{"compound": "Ba4RhAsBrCl", "space_group": "No. 10", "method": "r2SCAN+D3(BJ)", "remark": "doubtful", "one-third of the trace of the high-frequency dielectric tensor": 6.504, "mean long-wavelength refractive index": 2.550}
{"compound": "SrNiSeO6", "space_group": "P312", "system": "at 6 GPa", "method": "SG4", "remark": "doubtful", "one-third of the trace of the high-frequency dielectric tensor": 5.828, "mean long-wavelength refractive index": 2.414}